Calculated properties

formula	case	functional	remark	result
clean Pt(111)	reaction Ta(NMe2)5 → Ta(NMe2)4* + NMe2* (dissociative adsorption), 1.07 nm² cell	RPBE//r²SCAN+rVV10	not checked against measurements; its electronic state is in doubt	ΔE_rxn from the separated reactants to the product 1.91 eV
the reaction CH3CH2I* → C2H5* + I* on Rh(111) precovered with 9.9 F per nm²	1.01 nm² cell	rev-vdW-DF2	not checked against measurements	energy change of the surface reaction, each species adsorbed on its own -0.52 eV
the reaction SiH3CH3* → CH3* + SiH3* on Si-terminated PtSi(011) (axes b < a < c) precovered with 17.7 Pt per nm²	1.58 nm² cell	rev-vdW-DF2	not checked against measurements; an adsorbed state may be short-lived; it may split as it lands; a bond is so stretched that an adsorbate may be little more than its pieces	energy change of the surface reaction, each species adsorbed on its own -1.31 eV
the reaction MoF5* + SiCl3* → MoF4* + SiCl3F* on Si-terminated Mo5Si3(110)	-	RPBE//rev-vdW-DF2	this method puts whole depositions too far uphill	energy change of the surface reaction, each species adsorbed on its own -0.17 eV